Calculated properties

formula & method & remark & result \\
\hline
NbTiSiO$_x$ glass (Nb:Ti:Si = 47:47:6) & r²SCAN+rVV10 & a learned potential made the glass & harmonic c$_V$ at 500 K 0.681 kJ/(kg K); harmonic c$_V$ at 600 K 0.707 kJ/(kg K) \\
In-Sn-O glass (cation ratio In:Sn = 62:38) & r²SCAN+rVV10 & a learned potential made the glass & harmonic c$_V$ at 500 K 0.423 kJ/(kg K); harmonic c$_V$ at 600 K 0.436 kJ/(kg K) \\
HfLaZrO$_x$ glass (Hf:La:Zr = 61:31:8) & r²SCAN+rVV10 & a learned potential made the glass & harmonic c$_V$ at 500 K 0.341 kJ/(kg K); harmonic c$_V$ at 600 K 0.351 kJ/(kg K) \\
indium gallium hafnium oxide glass (Ga/(In+Ga+Hf) = 0.13, Hf/(In+Ga+Hf) = 0.09) & r²SCAN+rVV10 & a learned potential made the glass & harmonic c$_V$ at 100 K 0.161 kJ/(kg K); harmonic c$_V$ at 150 K 0.234 kJ/(kg K); harmonic c$_V$ at 200 K 0.290 kJ/(kg K); harmonic c$_V$ at 250 K 0.330 kJ/(kg K); harmonic c$_V$ at room temperature 0.359 kJ/(kg K); harmonic c$_V$ at 400 K 0.394 kJ/(kg K) \\
amorphous Ge20In20Te60 & r²SCAN+rVV10 & a learned potential made the glass & harmonic c$_V$ at 100 K 0.177 kJ/(kg K); harmonic c$_V$ at 150 K 0.198 kJ/(kg K); harmonic c$_V$ at 200 K 0.206 kJ/(kg K); harmonic c$_V$ at 250 K 0.210 kJ/(kg K); harmonic c$_V$ at room temperature 0.213 kJ/(kg K); harmonic c$_V$ at 400 K 0.215 kJ/(kg K) \\
As–Sb–P–Se glass (17 at.% As, 23 at.% Sb, 9 at.% P and 51 at.% Se) & r²SCAN+rVV10 & a learned potential made the glass & harmonic c$_V$ at 100 K 0.212 kJ/(kg K); harmonic c$_V$ at 150 K 0.249 kJ/(kg K); harmonic c$_V$ at 200 K 0.267 kJ/(kg K); harmonic c$_V$ at 250 K 0.277 kJ/(kg K); harmonic c$_V$ at room temperature 0.283 kJ/(kg K); harmonic c$_V$ at 400 K 0.289 kJ/(kg K) \\
MoSi glass (atomic ratio Mo:Si = 50:50) & DFT-r2SCAN & a learned potential made the glass & harmonic c$_V$ at 500 K 0.383 kJ/(kg K); harmonic c$_V$ at 600 K 0.389 kJ/(kg K) \\
amorphous Si85Al15 oxynitride with 50% N & r²SCAN+rVV10 & a learned potential made the glass & harmonic c$_V$ at 500 K 0.968 kJ/(kg K); harmonic c$_V$ at 600 K 1.04 kJ/(kg K) \\